We ran r2SCAN+rVV10 on trigonal ScInSnBr6 (space group No. 149) and found that its electron effective mass m* is 5.30 mₑ.